Simulation summary

formula & space group & method & result \\
\hline
orthorhombic Pt$_{2}$Cu$_{3}$Ga$_{8}$ & Cmmm, #65 & r2SCAN meta-GGA & interband imaginary permittivity ε″ at 0.5 eV 70; interband imaginary permittivity ε″ at 0.75 eV 63; interband imaginary permittivity ε″ at 1 eV 40; interband imaginary permittivity ε″ at 1.25 eV 29; interband imaginary permittivity ε″ at 1.5 eV 26; interband imaginary permittivity ε″ at 2 eV 22 \\
Li2CdZnF6 & R3 & r2SCAN meta-GGA & energy above the convex hull 31 meV atom⁻¹; cohesive energy per atom 3.86 eV/atom; calculated density 4.62 g cm⁻³ \\
tetragonal Ba$_{2}$Pd$_{4}$InBi$_{3}$ & P$\bar{4}$m2, #115 & r2SCAN+rVV10 & σ$_{abs}$/V for a small spherical nanoparticle in water at λ = 400–700 nm 28 μm²/μm³; σ$_{abs}$/V for a small spherical nanoparticle in water at λ = 700–1350 nm 6.8 μm²/μm³ \\
monoclinic Pt$_{3}$InGa$_{2}$ & P2$_{1}$/m, #11 & r2SCAN meta-GGA & formation energy from the elements -0.63 eV/atom \\
tetragonal CMTC & I$\bar{4}$, #82 & r2SCAN shifted to the HSE06 gap & photon energy hν at the 1 per micron onset of direct absorption 3.79 eV; calculated onset energy in excess of the band gap E$_{g}$ 0.19 eV; photon energy hν at the 10 per micron onset of direct absorption 3.89 eV; absorption coefficient at 589 nm from direct transitions 0.00 per μm; ideal PCE at 0.5 μm absorber thickness (direct transitions only) 0.3 % \\
BaZn3Ga2 & C2/m & r2SCAN meta-GGA & bare Drude plasma energy 4.09 eV; lowest principal unscreened plasma frequency 3.24 eV; lowest plasmon frequency 11.52 eV; solar absorptance α$_{s}$ (opaque) 37 %; visible transmittance T$_{vis}$ at a film thickness of 10 nm 13 %; bandwidth of hyperbolic dispersion 0.00 eV \\
rhombohedral Cs$_{4}$Y$_{3}$ScSe$_{8}$ & R$\bar{3}$m, #166 & r2SCAN+rVV10 & mean atomic volume 31.2 Å3/atom \\
orthorhombic Fe$_{2}$NiIr$_{3}$ & Cmmm, #65 & r2SCAN meta-GGA & formation energy from the elements -0.10 eV/atom \\